rutile GeO₂ (P42/mnm) doped with Cl on 3.12% of the O sites (2.2×10²¹ cm⁻³), periodic dopants in charge state q = 0, undoped lattice parameters from r2SCAN, w/o SOC / LAK on r2SCAN geometries (remark: the same calculation in HSE06 missed its lab check) / Fermi level above the valence band edge: 4.306 eV / rise of the absorption edge: 1.742 eV / optical effective mass of the electrons: 0.605 m_e / unscreened plasma energy: 2.26 eV
bulk InN (P63mc) in which carbon occupies 6.25% of the indium positions (impurity density 2.0×10²¹ cm⁻³), periodic array of neutral dopants, undoped r2SCAN lattice, site symmetry m, no SOC / r²SCAN (remark: the same calculation in HSE06 missed its lab check; the host is distorted throughout the cell; the Fermi level is uncertain) / Fermi level above the valence band edge: 1.751 eV / rise of the absorption edge: 1.950 eV